Computed values

trigonal InGaSe2 (space group No. 156), free-standing 2D crystal, 3-layer by PBE+D3(BJ) -> mean distance to the nearest neighbour 2.571 Å, height between the outermost atoms 21.41 Å, mean spacing of the layers 8.147 Å
GaAlSb2 (space group R3m), (11-20) surface, 8.8 Å film by DFT-PBE -> mean distance to the nearest neighbour 2.682 Å, distance between the film's outermost nuclei 7.221 Å, shortest distance between two atoms 2.668 Å
BiSbSe2Te, free-standing 2D crystal by DFT-PBE -> mean distance to the nearest neighbour 2.894 Å, height between the outermost atoms 7.247 Å, lattice constant a 7.285 Å, lattice constant b 12.63 Å, mean distance from Bi to its 6 nearest neighbours 3.073 Å, mean distance from Sb to its 6 nearest neighbours 3.004 Å
TiCo2Al (space group P4/mmm), (110) surface, 4.1 Å film by DFT-PBEsol -> mean distance to the nearest neighbour 2.394 Å, distance between the film's outermost nuclei 2.394 Å, shortest distance between two atoms 2.374 Å
monoclinic TiSnSe4 (space group No. 10), free-standing 2D crystal, 4-layer by rVV10 -> mean distance to the nearest neighbour 2.634 Å, height between the outermost atoms 21.41 Å, mean spacing of the layers 6.070 Å
FeCo3 (space group P2/m), (001) surface, 8.1 Å film by DFT-PBEsol -> mean distance to the nearest neighbour 2.428 Å, distance between the film's outermost nuclei 6.055 Å, shortest distance between two atoms 2.414 Å
monoclinic iron arsenide sulfide (space group No. 14), (001) surface, 10.5 Å thin film by DFT (LDA) (remark: doubtful) -> mean distance to the nearest neighbour 2.168 Å, distance between the film's outermost nuclei 8.658 Å, shortest distance between two atoms 2.082 Å
monoclinic In3Se2S (space group No. 8), free-standing 2D crystal, layer count 1 by r²SCAN+D3(BJ) -> mean distance to the nearest neighbour 2.594 Å, height between the outermost atoms 5.405 Å, lattice constant a 3.968 Å, lattice constant b 20.58 Å
CSi2 (space group C2/m), (010) surface, 8.1 Å film by DFT-PBE -> mean distance to the nearest neighbour 1.759 Å, distance between the film's outermost nuclei 6.544 Å, shortest distance between two atoms 1.406 Å
Heusler Co2MnGa (space group No. 225), (110) surface, 8.0 Å thin film by DFT-PBEsol -> mean distance to the nearest neighbour 2.392 Å, distance between the film's outermost nuclei 6.267 Å, shortest distance between two atoms 2.338 Å
PtNi2 (space group I4/mmm), (100) surface, 5.3 Å film by DFT (LDA) -> mean distance to the nearest neighbour 2.383 Å, distance between the film's outermost nuclei 3.673 Å, shortest distance between two atoms 2.304 Å
TaMo, slab cut parallel to the (010) plane, ~14 Å thick ({110} of the parent cubic lattice), outermost Ta replaced by Nb by DFT-PBEsol -> mean distance to the nearest neighbour 2.715 Å, height between the outermost atoms 11.55 Å, distance from a replaced site to the nearest atom of the rest of the film 2.740 Å
Mg3Zn2CdTe6 (space group P31m), (10-10) surface, 6.7 Å film by DFT (r2SCAN) -> mean distance to the nearest neighbour 2.658 Å, distance between the film's outermost nuclei 4.969 Å, shortest distance between two atoms 2.568 Å
trigonal In2AlAsSb2 (space group No. 156), (11-20) surface, 6.7 Å thin film by DFT-PBE -> mean distance to the nearest neighbour 2.669 Å, distance between the film's outermost nuclei 5.312 Å, shortest distance between two atoms 2.439 Å
tetragonal Hf4N3 (space group No. 139), (100) surface, 6.7 Å thin film by DFT (r2SCAN) -> mean distance to the nearest neighbour 2.199 Å, distance between the film's outermost nuclei 4.844 Å, shortest distance between two atoms 2.133 Å
trigonal TlAlPAs (space group No. 156), (11-20) surface, 4.1 Å thin film by DFT-PBEsol -> mean distance to the nearest neighbour 2.405 Å, distance between the film's outermost nuclei 2.936 Å, shortest distance between two atoms 2.314 Å
Cs2TeI6 (space group Fm-3m), (111) surface, 20.1 Å film by DFT (r2SCAN) -> mean distance to the nearest neighbour 3.217 Å, distance between the film's outermost nuclei 17.18 Å, shortest distance between two atoms 2.947 Å
cubic VNiSi (space group No. 216), (110) surface, 3.8 Å thin film by DFT-PBEsol -> mean distance to the nearest neighbour 2.247 Å, distance between the film's outermost nuclei 1.952 Å, shortest distance between two atoms 2.206 Å
Hg3Zn2SeTe4 (space group R3m), (11-20) surface, 6.6 Å film by DFT-PBEsol -> mean distance to the nearest neighbour 2.620 Å, distance between the film's outermost nuclei 5.065 Å, shortest distance between two atoms 2.420 Å
monoclinic Co2GaAs (space group No. 4), (001) surface, 14.2 Å thin film by DFT-PBE -> mean distance to the nearest neighbour 2.347 Å, distance between the film's outermost nuclei 12.68 Å, shortest distance between two atoms 2.304 Å
TaW2, slab cut parallel to the (001) plane, ~14 Å thick ({110} of the parent cubic lattice), outermost W replaced by Mo by DFT-PBEsol -> mean distance to the nearest neighbour 2.698 Å, height between the outermost atoms 11.12 Å, distance from a replaced site to the nearest atom of the rest of the film 2.696 Å
monoclinic bismuth antimonide (space group No. 11), (010) surface, 8.9 Å thin film by DFT-PBE -> mean distance to the nearest neighbour 2.951 Å, distance between the film's outermost nuclei 6.759 Å, shortest distance between two atoms 2.892 Å
monoclinic aluminum orthotantalate (space group No. 12), (110) surface, 3.6 Å thin film by DFT-PBE -> mean distance to the nearest neighbour 1.854 Å, distance between the film's outermost nuclei 2.984 Å, shortest distance between two atoms 1.825 Å
WMoSi4 (space group I41/amd), (001) surface, 3.9 Å film by DFT-PBEsol -> mean distance to the nearest neighbour 2.497 Å, distance between the film's outermost nuclei 2.457 Å, shortest distance between two atoms 2.457 Å